Simulation summary

Formula; Symmetry; System; Method; Remark; Result; expt.
Sc18Sn4N17; R-3m; -; r²SCAN+rVV10; -; energy of formation -1.98 eV per atom; -
Cd2SnSiAs4; I-4, tetragonal; -; r²SCANh; -; "calculated least direct gap 1.00 eV; calculated band gap with spin-orbit coupling 0.93 eV; density 5.38 g/cm³; energy above competing phases 3 meV/atom"; -
AsS7; P1, triclinic; -; G0W0 with spin-orbit coupling; -; calculated band gap 3.57 eV; -
SrCaNCl; R3m, rhombohedral; -; r²SCAN+rVV10; -; "shear modulus 39 GPa; Young's modulus 95 GPa"; -
ZrAsP; Pmma, orthorhombic; -; r²SCAN; -; "density 6.09 g/cm³; energy above competing phases 41 meV/atom; cohesive energy 4.98 eV/atom; states at Fermi level 0.33 per eV per atom"; -
tin monosulfide (SnS); R-3m, rhombohedral; -; HSE06+D3; -; energy of formation -0.41 eV per atom; SnS (Pnma): formation enthalpy -100 kJ/mol (298 K)
In3Ga2As5; R3m, rhombohedral; -; r²SCAN+rVV10; -; net moment 0.00 μB per atom; -
Li3SrAlO4; P-1, triclinic; -; r²SCAN+rVV10; -; "shear modulus 58 GPa; Young's modulus 144 GPa"; -
CdZnPBr; Pna21; -; r²SCAN; -; energy of formation -0.54 eV per atom; -
LiSc2I2Br; I4/mmm, tetragonal; -; HSE; -; calculated least direct gap 1.41 eV; -
LiAgAl2Se4 (101); I-4, tetragonal; against: water; band alignment (HSE06, as a correction to r²SCAN+rVV10); "from the mean of two faces 0.5 eV apart; about 0.4 eV less on a face of like energy"; margin for making oxygen at pH 7 by HSE06 1.29 eV; -
Ca5Ga6O14; Cmc21; -; r²SCAN; -; "density 4.13 g/cm³; energy above competing phases 2 meV/atom; cohesive energy 5.28 eV/atom"; -
Li5Cu3Te4; P-43m, cubic; -; r²SCAN+rVV10; -; "density 5.32 g/cm³; cohesive energy 3.25 eV/atom"; -
Y5Os3; P4/ncc, tetragonal; -; r²SCAN; -; energy of formation -0.17 eV per atom; -
RbTiO3; P-1; -; r²SCAN; -; energy of formation -2.57 eV per atom; -
MgNi4O8; R-3m, rhombohedral; -; r²SCAN+U+rVV10; -; bulk modulus 122 GPa; -